Computed values

We ran DFT-PBE on a (001)-oriented CuP2 surface in P2_1/c (film thickness 13.9 Å) and found that its ionisation energy is 5.26 eV.

We ran PBE0@PBE on a (110)-oriented Ge2Si3 surface in C2/m (d_slab = 7.7 Å, hydrogen termination) and found that its ionisation energy is 5.56 eV.

When a (11-20)-oriented AlAs3GaIn surface in P3m1 (film thickness 8.3 Å) is calculated with DFT-HSE06, the ionisation energy is 5.52 eV.

We ran DFT-r2SCAN on the (11-20) surface of wurtzite AlP in P63mc (9.7 Å film) and found that its ionisation energy is 6.08 eV.

When a (110)-oriented Ca4O5Zn surface in I4/m (film thickness 15.9 Å) is calculated with RPBE, the ionisation energy is 3.03 eV.

We ran DFT-PBEsol on a (010)-oriented AsGa2InP2 surface in Imm2 (film thickness 8.0 Å) and found that its ionisation energy is 4.95 eV.

When a (010)-oriented GaIn2Sb3 surface in Imm2 (film thickness 20.3 Å) is calculated with DFT (LDA), the ionisation energy is 4.57 eV.

When a nanosheet of GaInSe2 in Pm (2 layers thick) is calculated with PBE+D3(BJ), the ionisation energy is 5.54 eV.

When a (11-20)-oriented SeSn2Te surface in R-3m (film thickness 8.7 Å) is calculated with DFT-PBEsol, the ionisation energy is 4.53 eV.

We ran DFT-PBE on a (110)-oriented zinc-blende GeSi surface in F-43m (d_slab = 5.9 Å, hydrogen termination) and found that its ionisation energy is 4.75 eV.

When a (100)-oriented GaInS2 surface in Pmn2_1 (film thickness 7.5 Å) is calculated with HSE06@PBE, the ionisation energy is 6.43 eV.

We ran DFT-HSE06 on a sheet of Sn3S2Te2Se2 (remark: doubtful) and found that its ionisation energy is 6.21 eV.

When a nanosheet of MoSeTe in C2/m (thickness 1 layer) is calculated with rev-vdW-DF2, the ionisation energy is 5.22 eV.

We ran DFT-PBEsol on the (010) surface of ZrTiO4 in P21/m (7.2 Å film) and found that its ionisation energy is 7.07 eV.

When a (10-10)-oriented wurtzite CuH surface (film thickness 7.3 Å) is calculated with PBE+D3, the ionisation energy is 4.34 eV.

When the (100) surface of CdHgS2 in Pmn21 (6.2 Å film) is calculated with DFT (LDA), the ionisation energy is 6.07 eV.

When a sheet of SnSSe in P63mc (1 layer) is calculated with PBE+D3(BJ) (remark: doubtful), the ionisation energy is 6.28 eV.

When a sheet of WSSe in Cm (1 layer) is calculated with DFT (LDA) (remark: doubtful), the ionisation energy is 5.89 eV.

When a nanosheet of MoS3Se3W2 in Cm (2 layers thick) is calculated with DFT (LDA) (remark: doubtful), the ionisation energy is 4.89 eV.

When a nanosheet of Bi2Sb4Se3Te6 in C2/m (2 layers thick) is calculated with DFT (LDA), the ionisation energy is 4.95 eV.

We ran DFT-PBE on a (010)-oriented AlGaInP3 surface in Imm2 (film thickness 8.0 Å) and found that its ionisation energy is 5.37 eV.

We ran HSE06@PBE on a (010)-oriented AsGa3P2 surface in Imm2 (film thickness 17.5 Å) and found that its ionisation energy is 5.50 eV.

When a (100)-cut slab of HfO2 (≈9 Å thick, Hf → Sn substitution at the outermost Hf sites) is calculated with DFT-PBE, the ionisation energy is 5.48 eV.

We ran PW91 on the (001) surface of altaite (PbTe) (film thickness 6.4 Å) and found that its ionisation energy is 4.38 eV. In the lab, PbTe (Fm-3m) shows an ionisation energy of 4.9 eV (photoemission threshold).